DFT results

antipolar orthorhombic (Pbca) Hf0.5Zr0.5O2 with Ti on 6.25% of the cation sites, clamped to the polar phase's (001) plane at -2% biaxial strain, in its own lowest orientation, one quasi-random Hf15Zr15Ti2O64 cell / r²SCAN+rVV10 / effective coordination number of Ti: 6.3 / mean bond length of Ti: 2.041 Å / effective coordination number of Hf: 6.8 / mean bond length of Hf: 2.134 Å / effective coordination number of Zr: 6.8 / mean bond length of Zr: 2.146 Å
Ti-doped tetragonal ZrO₂ (P42/nmc) with 6.25% of the cation sites substituted, clamped to the polar phase's (111) plane at +1% biaxial strain, in its own lowest orientation, one quasi-random Zr30Ti2O64 cell / r²SCAN+rVV10 / effective coordination number of Ti: 4.7 / mean bond length of Ti: 1.925 Å / effective coordination number of Zr: 6.4 / mean bond length of Zr: 2.141 Å / effective coordination number of O: 3.1 / mean bond length of O: 2.123 Å